Simulation summary

Task: estimate the r²SCAN+rVV10 result for rhombohedral CaAuBF10 in R-3.
Answer: formation energy -2.44 eV/atom

Q: What does r²SCAN+rVV10 give for monoclinic VCuKRbTe4 in P2/c?
A: The formation energy is -0.71 eV/atom.

Q: What does r²SCAN+rVV10 give for tetragonal Pb2MoO8S in I-4?
A: The formation energy is -1.79 eV/atom.

Q: What does PBEsol give for tetragonal TlCo2As2 in I4/mmm?
A: The formation energy is -0.16 eV/atom.

Task: estimate the r2SCAN result for trigonal ScCa5S6 in P-3m1.
Answer: formation energy -2.38 eV/atom

Task: estimate the r²SCAN+rVV10 result for BaLaH3O in P21/m.
Answer: formation energy -1.52 eV/atom

Q: What does r²SCAN+rVV10 give for tetragonal HfSc2MgTe6 in I4_1/amd?
A: The formation energy is -1.18 eV/atom.

Task: estimate the r²SCANh result for triclinic Cu15LiB16OSe31 in P1.
Answer: formation energy -0.29 eV/atom

Task: estimate the HSE06 result for orthorhombic ordered Mg0.7Zn0.3O in Pmmn.
Answer: formation energy -2.38 eV/atom

Task: estimate the r2SCAN result for rhombohedral RuBi25O40 in R3.
Answer: formation energy -1.23 eV/atom

Task: estimate the HSEsol result for triclinic VTa3Sb12O32 in P1.
Answer: formation energy -1.83 eV/atom

Q: What does r2SCAN give for tetragonal Ta5Sr3O15 in P4/mbm?
A: The formation energy is -3.25 eV/atom.

Q: What does r2SCAN give for monoclinic Os5As4S6 in P2_1/c?
A: The formation energy is -0.40 eV/atom.

Q: What does r²SCAN+rVV10 give for CaPbMgTeO6 in P21?
A: The formation energy is -2.14 eV/atom.

Q: What does r²SCAN+rVV10 give for KBiSe2 in C2/c?
A: The formation energy is -0.86 eV/atom.

Q: What does r²SCAN+D4 give for rhombohedral Ge3AsTe4 in R-3m?
A: The formation energy is 0.03 eV/atom.